Simulation summary

HSE06 on r²SCAN geometries predicts that an O atom (bonded to 1 In and 2 Ga; 2.75 Å from the defect) at interstitial H (charge -1; as H on metal; nearest metals Ga at 1.5 Å, Ga at 2.5 Å, Zn at 2.8 Å, Ga at 3.3 Å and Ga at 3.4 Å) in low-density amorphous InGaZnO4 (5.53 g/cm³) (remark: such values missed their lab check; a learned potential made the glass; usually not the lowest form at this charge; includes a lasting rearrangement of the glass) has a ¹⁷O quadrupolar coupling constant C_Q of 6.25 MHz.